Simulation summary

| formula | space group | system | functional | result |
|---|---|---|---|---|
| MgNa2SnS4 | P-42m | on the lattice of MgAg2SnS4 | SOGGA | calculated bandgap 1.9 eV |
| Tl₃GaAlSb₅ | Imm2 | -0.8% isotropic strain within the (010) plane | r2SCAN meta-GGA | d_max from Ga to its first coordination shell 2.705 Å; out-of-plane strain normal to (010) 0.582 % |
| MgPb₃Sn₂S₆ | P3m1 | -1.5% isotropic strain within the (0001) plane | GGA-PBEsol | average volume per atom 23 Å3/atom |
| C₅H₁₂Cl₂N₄OZn | P1̄ | P = 6 GPa | HSE06+D3(BJ) | me* 1.89 mₑ |